We ran DD-r2SCAN on Mo_i in 4H-silicon carbide (total spin moment of 1 μB in the +1 charge state and 0 μB in the 0 charge state) (remark: such values missed their lab check) and found that its vertical emission energy if radiative (electron capture at charge +1) is 1.03 eV, its vertical photoionization energy (electron release from charge 0) is 1.83 eV, its vertical emission energy if radiative (hole capture at charge 0) is 1.67 eV and its vertical photoionization energy (hole release from charge +1) is 2.47 eV.
When coherently strained Zn on W(110) is calculated with RPBE (remark: the same calculation in r2SCAN+rVV10 missed its lab check on wetting), the energy per atom to add monolayer 1 from the unstrained bulk metal (negative if it wets) is -0.74 eV, the energy per atom to add monolayer 2 from the unstrained bulk metal is -0.03 eV, the energy per atom to add monolayer 3 from the unstrained bulk metal is 0.04 eV, the change in surface energy from the first monolayer, against the bulk metal is -1.63 J/m², the binding energy per atom of the first monolayer against free atoms (positive if bound) is 1.48 eV and the energy per atom to bury the first monolayer under the substrate's top layer is 1.60 eV.
When the Pd(111) slab with a single W-for-Pd substitution at 2.3 Å depth is calculated with RPBE on rescaled rev-vdW-DF2 geometries (remark: the same calculation in rev-vdW-DF2 missed its lab check on pure metals), the substitution energy (W taken from solid W, Pd returned to solid Pd) is -1.49 eV and the segregation energy (from the like site 4.5 Å deep, negative if this site is favored) is -0.20 eV.
When C_O in zinc oxide (ZnO) (charge state 0, 2 unpaired spins, isotropic average) is calculated with r2SCAN + T-matrix and Boltzmann transport (remark: this method missed its lab check; leaves out scattering by the defect's spin or reorientation; the change in the bonds probably reaches beyond the atoms calculated), the threshold defect concentration (lowering the lattice thermal conductivity at 300 K by 10%) is 2.9e+19 cm⁻³ and the threshold defect concentration (lowering the lattice thermal conductivity at 300 K by 50%) is 3.8e+20 cm⁻³.
We ran RPBE//r2SCAN+rVV10 on the reaction 1/2 O2(g) → O(surface) on Pt(111) slab, initially bare, with O surface coverage of 11.2 atoms per square nanometre (0.80 nm^2 surface supercell) (remark: r2SCAN+rVV10 missed its lab check; a rebuilt layer, which a real surface needn't reach; r2SCAN+rVV10's magnetism here may be an artefact) and found that its mean reaction energy (from zero up to this coverage) is -0.48 eV and its mean reaction energy (from 7.5 per nm² up to this coverage) is -0.21 eV.
When the removal of one surface atom as Ni(g) on surface formed by adsorbing 3.5 I per nm² on clean NiSi(010) (Miller indices in the Pnma cell whose shortest axis is b) (1.13 nm^2 surface supercell) is calculated with r2SCAN+rVV10 (remark: not checked against measurements; a rebuilt layer, which a real surface needn't reach; an upper bound; the starting surface has a lower form), the removal energy (at the easiest site found, with any ligands taken from the surface) is 5.80 eV.
We ran scalar-relativistic r2SCAN on a neutral Ni atom interacting with a neutral Ag atom in vacuum (lowest potential curve found, separated-atom asymptote set to zero) (remark: not checked against measurements) and found that its interaction energy (1.3 Å apart) is 34.08 eV, its interaction energy (1.4 Å apart) is 21.05 eV, its interaction energy (1.5 Å apart) is 12.65 eV, its interaction energy (1.6 Å apart) is 7.245 eV, its interaction energy (1.8 Å apart) is 1.556 eV and its interaction energy (2 Å apart) is -0.746 eV.
When the ionizing collision of an electron with a free MoOClI molecule producing MoClI + O⁺ + 2e is calculated with ωB97M-V//ωB97X-D3(BJ) (remark: not checked against measurements), the thermochemical threshold energy at 0 K is 20.26 eV.